Compound, Case, Theory, Remark, "Post-reaction slab LUMO (vs. vacuum, any volatile product removed) [eV]"
α-cristobalite SiO2(101) surface with 4.9 single silanol groups/nm², "reaction O-Al(OiPr)2* + H2O → O-Al(OH)(OiPr)* + iPrOH (co-reactant's ligand exchange; following O-H* + Al(OiPr)3 → O-Al(OiPr)2* + iPrOH; the grafted Al is bonded to one O and one OH of the surface), 1.63 nm² surface cell", HSE06-D3(BJ)//r2SCAN+rVV10, -, -1.55
H-terminated Si(100)-(2×1) with one H per dimer atom, "reaction Si-H* + MgCp2 → Si-C5H5* + MgH(C5H5) (ligand's swap with surface hydrogen), 1.18 nm² surface cell", r2SCAN+rVV10, "its k-points omit Γ, so the gap may be too wide", -3.49
β-Si3N4(0001) with NH2 at 6.0 × 10¹⁴ cm⁻² and NH at 6.0 × 10¹⁴ cm⁻², "reaction N-H* + Zr(OMe)4 → N-Zr(OMe)3* + MeOH (first ligand exchange), 1.50 nm² surface cell", HSE06-D3(BJ)//r2SCAN+rVV10, -, -0.78